First-principles data

r2SCAN meta-GGA predicts that LiMgPt2 (Fm-3m, no. 225) (element: Mg) has an avg. screening shift (Mg 2p3/2) of 0.47 eV.